Computed values

Calculations on Co4PtNi4 (No. 139) with r2SCAN meta-GGA yield a density of states within about 0.2 eV of the Fermi level of 0.837 states/eV per atom, a spin polarisation near the Fermi level of -66.12 % and a largest spin moment on one atom of 2.014 μB.

Calculations on substitutional Br on the S site in HfTaS2Se2 (No. 12) (1 in 12) with r²SCAN+D3(BJ) yield a density of states within about 0.4 eV of the Fermi level of 0.295 states/eV per atom.

Calculations on a neutral B interstitial in Ag9Cu (Pmmm) (40-atom cell, Cu-rich) with DFT (PBEsol) yield a defect formation energy of 1.50 eV.

With MACE-MPA-0 (machine-learned potential), we obtain for substitutional In on the Ti site in MoSi2-type Ti2Pd (No. 139) (1 in 18) a substitution energy of 0.25 eV.

With mBEEF, we obtain for the (110) surface of SrWO4 (Cmc21) (11.2 Å film) (remark: doubtful: the cells may differ in a second way, such as a distortion that only some of them made, so their differences needn't come from the stated change) an electron affinity of 2.90 eV.

Calculations on substitutional Ga on the Fe site in Heusler FeCo2Ge (No. 225) (1 in 8) with r²SCAN+rVV10 yield a substitution energy of 0.43 eV.

With HSE06 hybrid DFT, we obtain for the (11-20) surface of Ag6Cu (R-3m) (5.7 Å film) a calculated band gap of 0.00 eV.

With r2SCAN meta-GGA, we obtain for Cr2Pd6Ni (No. 69) (remark: not the ground state) a density of states within about 0.2 eV of the Fermi level of 1.046 states/eV per atom, a spin polarisation near the Fermi level of 34.09 % and a largest spin moment on one atom of 3.091 μB.